DFT results

NaAcPo2 in R-3m, (11-20) surface, 12.0 Å film by r2SCAN -> E_vac − E_CBM 2.81 eV
AgZnGaS3(010) slab in No. 8, 3.8 Å slab by LDA -> E_vac − E_CBM 3.80 eV
In3Al2PAs4(100) slab in No. 44, 8.3 Å slab by N12-SX -> E_vac − E_CBM 3.64 eV
MgAgCl3 in R-3, (11-20) surface, 9.7 Å film by r²SCAN+D4 -> E_vac − E_CBM 3.79 eV
ScSbO4(001) slab in No. 14, 5.3 Å slab by HSE06 -> E_vac − E_CBM 4.02 eV
KAuTe2(100) slab in No. 127, 16.1 Å slab by PBEsol -> E_vac − E_CBM 4.20 eV
EuZnSbF, (100)-oriented film, around 8 Å in thickness by HSE06 -> E_vac − E_CBM 2.43 eV
Al4NP3(11-20) slab in No. 160, 7.4 Å slab by r2SCAN -> E_vac − E_CBM 3.90 eV